Calculated properties

AgMnZnAsTe4 (I-4) was studied in GW (G0W0@HSE06), where its calculated band gap equals 1.42 eV.

Within DFT-r2SCAN, wurtzite GaP (pressurized to 6 GPa) is found to have a hole mass (harmonic mean over directions) of 0.304 m_e. In experiments on GaP (zincblende, F-43m) at ambient pressure, the hole mass is 0.5 m_e (300 K).

Within DFT-PBEsol, AuSn4InSb4 (P2) (pressurized to 3 GPa) is found to have a volume of 25.3 Å³/atom.

In4SSe3Te2 (R3m) was studied in rev-vdW-DF2, where its density of states within about 0.2 eV of the Fermi level equals 0.251 states/eV per atom.

ScAl6GaAs8 (P3m1) was studied in DFT-PBEsol (remark: without LO-TO splitting), where its top optical phonon equals 376 cm-1.

Pb2NbTaO6 (P4/mmm) (pressurized to 4 GPa) was studied in DFT-PBEsol, where its volume equals 12.9 Å³/atom.

Within DFT-HSE06, Sn4Ge4SeSTe6 (Pm) (+2% biaxial strain in the (001) plane) is found to have a calculated band gap of 0.49 eV.

AgHSe (Cc) was studied in DFT-PBEsol (remark: without LO-TO splitting), where its top optical phonon equals 2158 cm-1.